Formula & Space group & Functional & Remark & Result \\
\hline
Lu2Bi2O5Br2 & P-4m2 & r²SCANh & - & theoretical E_gap 2.85 eV \\
rhombohedral TcMnSb2O6 & R3, No. 146 & HSE06 & - & theoretical E_gap 2.16 eV \\
trigonal BeScSiH & P3m1, No. 156 & r²SCAN+rVV10 & - & V/N 11.4 Å^3/atom \\
monoclinic IrBi2 intermetallic & P2_1/c, No. 14 & r2SCAN & - & V/N 25.6 Å^3/atom \\
RbTiCl3 & Cmcm & r²SCAN+U+rVV10 & - & net spin moment 0.00 μ_B/atom \\
PrMgIrSn & F-43m & r2SCAN & 4f moments left out & net spin moment 0.00 μ_B/atom \\
cubic silver niobium sulfide (Ag3NbS4) & P-43m, No. 215 & HSE06 & - & theoretical E_gap 2.56 eV \\
rhombohedral MgHoHO2 & R3m, No. 160 & HSE06 & 4f levels left out & theoretical smallest direct gap 5.41 eV \\
BaZn(SeO3)2 & P-1 & PBE & - & net spin moment 0.00 μ_B/atom \\
TlBaBiSnTe5 & P3m1 & r²SCAN+rVV10 & - & V/N 35.2 Å^3/atom \\
tetragonal sodium aluminum telluride (NaAlTe2) & P-4m2, No. 115 & r²SCAN+rVV10 & - & net spin moment 0.00 μ_B/atom \\
tetragonal gallium zirconium telluride (GaZrTe) & I4/mmm, No. 139 & r2SCAN & - & bulk modulus B 90 GPa \\